[r2SCAN+rVV10 on a learned potential's paths] orthorhombic BiSbS3 (space group Pnma, orthorhombic), migration of the bismuth vacancy, ion charge: 3, path: the easiest that leads in all three directions: migration barrier in all three directions by its own sites alone = 2.25 eV
[r2SCAN+rVV10 on a learned potential's paths] tetragonal AlGaSb2 (space group P-4m2, tetragonal), migration of the aluminum vacancy, ion charge: 3, path: the easiest that leads in all three directions: migration barrier in all three directions by its own sites alone = 2.83 eV